DFT results

compound  case  functional  remark  result
Ru(0001) with no preadsorbed species  band of the C-H stretch of CH3 bonded to Ru and Si (the 2nd highest in wavenumber of 3 such; one mode per cell) at the reacting site before the step Cl* + SiMe3* → SiMe3Cl (earlier: SiMe3Cl dissociates at its bond to Cl), 1.0 nm² supercell  rev-vdW-DF2  -  mean internuclear distance r of the bonds taking part in the stretch 1.135 Å
Q³ α-cristobalite SiO2(101) surface (4.9 SiOH nm⁻²)  band of the O-H stretch of OH bonded to Si (one mode per cell) at the reacting site after the step Mo(CO)6 → Mo(CO)5* + CO, 1.6 nm² supercell  r2SCAN+rVV10  the product may have lower forms  mean internuclear distance r of the bonds taking part in the stretch 0.960 Å; bond-projected interatomic force constant in Cartesian coordinates 50.7 eV/Å²
hydroxylated (-111) face of monoclinic-phase HfO2 with singly coordinated OH at 2.3 nm⁻² and bridging OH at 2.3 nm⁻²  band of the Hf-O stretch of OH bonded to Hf (mixed with the torsion of OH bonded to Hf; one mode per cell) at the reacting site before the step OH* + EtSH → SEt* + H2O, 1.3 nm² supercell  r2SCAN+rVV10  -  mean internuclear distance r of the bonds taking part in the stretch 2.037 Å; bond-projected interatomic force constant in Cartesian coordinates 12.6 eV/Å²; participation of the named motion in the band 71 %
silicon (001) (clean, 2x1 reconstruction)  band of the antisymmetric Si-H stretch of SiH2 bonded to Si (one mode per cell) at the reacting site after the step Si2H6(g) → Si2H5* + H* (at the two atoms of one dimer (bare Si and bare Si)), 2.4 nm² supercell  rev-vdW-DF2  the product may have lower forms  mean internuclear distance r of the bonds taking part in the stretch 1.496 Å
β-Si3N4(0001) with 6.0 NH2/nm² and 6.0 NH/nm²  band of the antisymmetric Mo-F stretch of F bonded to Mo (mixed with the motion of the slab's own bonds; wag of NH2 bonded to Si; one mode per cell) at the reacting site after the step N-H* + MoF6 → N-MoF5* + HF, 1.5 nm² supercell  rev-vdW-DF2  the product may have lower forms  mean internuclear distance r of the bonds taking part in the stretch 1.911 Å
AlN(10-10) with NH2 and H coadsorbed one per site on all first-layer Al and N atoms respectively  band of the N-H stretch of hydrogen-bonded NH bonded to three Al (one mode per cell) at the reacting site after the step N-H* + HfCl4 → N-HfCl3* + HCl, 0.9 nm² supercell  HSE06-D3(BJ)  the product may have lower forms  mean internuclear distance r of the bonds taking part in the stretch 1.035 Å
hydroxylated α-Al2O3(0001) slab bearing 5.1 terminal and 5.1 bridged OH per square nanometer of surface  band of the O-H stretch of OH bonded to three Al (7 modes per cell), 1.4 nm² supercell  r2SCAN+rVV10  -  mean internuclear distance r of the bonds taking part in the stretch 0.973 Å; bond-projected interatomic force constant in Cartesian coordinates 44.4 eV/Å²
Ge(100)-(2×1), with one OH and one H on each dimer, and every OH on the same side of the row  band of the O-H stretch of OH bonded to Ge (one mode per cell) at the reacting site after the step O-H* + Hf(NEtMe)4 → O-Hf(NEtMe)3* + HNEtMe, 1.3 nm² cell  rev-vdW-DF2  the product may have lower forms  mean internuclear distance r of the bonds taking part in the stretch 0.979 Å
Si0.5Ge0.5(100), with OH on each dimer's Si and H on its Ge, on alternate sides of the row  band of the Ge-H stretch of GeH bonded to three Si (one mode per cell), 1.2 nm² supercell  DFT-PBEsol  one random arrangement of the alloy  mean internuclear distance r of the bonds taking part in the stretch 1.551 Å
hydroxylated hexagonal La2O3(0001), with 10.0 OH per nm²  band of the O-H stretch of OH bonded to two La (mixed with the O-H stretch of OH bonded to three La; one mode per cell), 1.2 nm² cell  rev-vdW-DF2  one of several forms of this termination  mean internuclear distance r of the bonds taking part in the stretch 0.972 Å
hydroxylated wurtzite ZnO(0001) (5.6 bridging OH/nm²)  band of the O-H stretch of OH bonded to three Zn (6 modes per cell), 1.1 nm² supercell  r2SCAN+rVV10  the slab has an unscreened polarization field  mean internuclear distance r of the bonds taking part in the stretch 0.961 Å; bond-projected interatomic force constant in Cartesian coordinates 50.1 eV/Å²
H/diamond(111) (one H on each outermost C)  band of the symmetric Hf-Cl stretch of Cl bonded to Hf (one mode per cell) at the reacting site after the step C-H* + HfCl4 → C-HfCl3* + HCl, 0.9 nm² supercell  r2SCAN+rVV10  the product may have lower forms  mean internuclear distance r of the bonds taking part in the stretch 2.322 Å; bond-projected interatomic force constant in Cartesian coordinates 14.8 eV/Å²